At the RS-DDH level, NaCdI3 (R-3) (ε_biax = +1% in the (0001) plane) shows a theoretical minimum direct band gap of 3.829 eV. According to HSE06+D3, C2H12F6N6Ti (C2/m) (ε_biax = +2.4% in the (001) plane) has a theoretical minimum direct band gap of 4.712 eV, an elastic strain energy of 2.008 meV/atom and an average in-plane normal stress (+ tensile, − compressive) of 1.522 GPa. According to GW (G0W0 from r2SCAN), GaAlPAs (Pmm2) ((001) in-plane biaxial strain of -3%, no out-of-plane cell relaxation) has a theoretical minimum direct band gap of 2.217 eV. According to r2SCAN meta-GGA, MgPb4SSe4 (I4/m) (-1% biaxial strain in the (001) plane) (remark: doubtful: the k-points may have missed a band edge, or a crossing of bands) has a theoretical minimum direct band gap of 1.291 eV. At the r2SCAN+D3(BJ) level, CuGaTe2 (Pm) (+1.6% biaxial strain in the (001) plane, other dimensions held) shows a theoretical minimum direct band gap of 0.451 eV. Experimentally, unstrained CuGaTe2 (chalcopyrite, I-42d) has a band gap of 1.23 eV. At the HSE06 hybrid DFT level, AgAlS2 (Amm2) (same cell size and shape as AgAlSe2) (remark: doubtful: a control may not isolate what it is meant to, or may not be quite as described) shows a theoretical minimum direct band gap of 1.511 eV and an optical transition energy (median) of 6.814 eV. Measurements on unstrained AgAlS2 (chalcopyrite, I-42d) find a band gap of 3.13 eV. According to SCAN, Sc3GaAl2N6 (Cm) (under uniaxial strain of -1.6% in the [001] direction) has a theoretical minimum direct band gap of 3.142 eV. According to MGGAC, a nanosheet of USbAsO6 (+1% in-plane biaxial strain) has a theoretical minimum direct band gap of 2.186 eV. At the evGW@r2SCAN level, BeMg3S2Se2 (R3m) shows a theoretical minimum direct band gap of 5.035 eV. At the HSE12s level, Al7P2AsSb4 (R3m) shows a theoretical minimum direct band gap of 1.000 eV. According to HSE06+D3, C4H6N2S2Sn (Pmmn) has a theoretical minimum direct band gap of 5.071 eV. At the DD-r2SCANH level, AgC2N3 (Cmcm) shows a theoretical minimum direct band gap of 5.507 eV.